## isolated Mo adatom on Cu(110)
r2SCAN+rVV10 results
remark: the adatom is metastable, as it's lower once it enters or rearranges the surface; functionals disagree on its spin
adatom–surface-atom exchange energy: -0.372 eV